NbHf3S8 (P-3m1, no. 164), As substitutional on S (site 3 of 4), 1 in 24 / PET-OMat-S (machine-learned potential) (remark: doubtful: it includes the strain energy of another functional's geometry) / substitutional energy: 2.8 eV
wolframite-type magnesium molybdate, Cr substitutional on Mo, 1 in 4 / r2SCAN+rVV10 (remark: doubtful: it includes the strain energy of another functional's geometry) / substitutional energy: 2.5 eV
Pt3FeY2Si4 (C222, no. 21), La substitutional on Y, 1 in 6 / PBEsol / substitutional energy: 0.2 eV
fluorite-type Sn2Pt (Fm-3m, no. 225), Ru substitutional on Sn, 1 in 16 / PBEsol (remark: doubtful) / substitutional energy: 2.0 eV
GeBiTe3 (P-1, no. 2), Ga substitutional on Ge, 1 in 6 / PBEsol / substitutional energy: -0.3 eV
Al2Zr2Si2C5 (R-3m, no. 166), B substitutional on C (4-fold site), 1 in 15 / MACE-MPA-0 (machine-learned potential) / substitutional energy: 1.6 eV
Pb7S2Se3Te2 (P-1), Bi substituting for Se (site 1 of 2), 1 in 6 / SCAN (remark: doubtful: it includes the strain energy of another functional's geometry) / substitutional energy: 2.0 eV
Si6C5Ge (Pm), B substituting for C (site 3 of 5), 1 in 10 / PET-MAD-S 1.6 (machine-learned potential) / substitutional energy: 0.8 eV